Simulation summary

According to r2SCAN+rVV10, Hf4PdCu [Cmmm] has a density of states within about 0.4 eV of the Fermi energy of 0.598 states/eV per atom.

According to r2SCAN, the ScAuGa (11-20) surface [P63/mmc] (t_film = 8.8 Å) has a density of states within about 0.2 eV of the Fermi energy of 0.541 states/eV per atom.

At the r2SCAN+rVV10 level, the (001) surface of TaNi4P2 [P42/mnm] (3.5 Å film) shows a vacuum work function of 4.8 eV.

According to BLYP, Au4In2SnSb [Pmm2] has an atomic volume of 25 A^3/atom.

According to r2SCAN, the Rb4Hg2O (010) surface [C2/m] (t_film = 4.2 Å) has a vacuum work function of 2.0 eV.

At the PBEsol level, the Pt3S2Se2Te2 (010) surface [Cm] (t_film = 3.8 Å) shows a nearest-neighbor distance averaged over all atoms of 2.363 angstrom, a geometric slab thickness excluding atomic radii of 5.244 angstrom and a minimum distance between any two atoms of 2.285 angstrom.

According to HSE06, the TaMn2Si (110) surface [Fm-3m] (t_film = 4.1 Å) has a net spin moment of 1.2 μ_B/atom.

At the r2SCAN level, PtSnSe [Pca21] shows a calculated band gap of 0.5 eV.

At the r2SCAN level, a neutral K vacancy defect in K2TaSnO6 [Fm-3m] (30 atoms per supercell) shows a mean outward NN displacement Δr around the defect of 0.025 angstrom and a maximum host-atom displacement Δr_max of 0.049 angstrom.

According to PET-MAD-S 1.6+D3(BJ) (machine-learned potential), HgZn3S3Se [R3m] has a c44 of 22.47 GPa, a polycrystalline Poisson's ratio ν (Hill average) of 0.331, a polycrystalline longitudinal elastic wave velocity vl of 4.310 km/s, a vt (polycrystal) of 2.165 km/s and an elastic Debye temperature θD of 259.9 K.

At the vdW-DF level, a neutral H interstitial in alpha-SrGeP2O8 (48-atom cell, μi = μi(pure element)) (remark: doubtful: it includes the strain energy of another functional's geometry) shows an E_form of 1.6 eV.

According to PBEsol, a neutral Pt vacancy defect (next to 2 Hf and 10 Pt) in HfPt8 [I4/mmm] (platinum-rich, 27 atoms/cell) has an E_form of 1.3 eV.